Calculated properties

Σ3 (111)[1-10] symmetric tilt grain boundary in fluorite CoSi2, pulled perpendicular to the grain boundary at 0 K with the cross-sectional lattice fixed, 30 sites, minimum width 3.8 Å, boundaries spaced 15 Å by r2SCAN (remark: not checked against measurements; a lower structure of the boundary may exist; the cell has a further fault beside this boundary; the perfect crystal has a lower magnetic state at its highest stress) => change of theoretical tensile strength versus perfect crystal, same pulling direction, smallest cell -27.8 %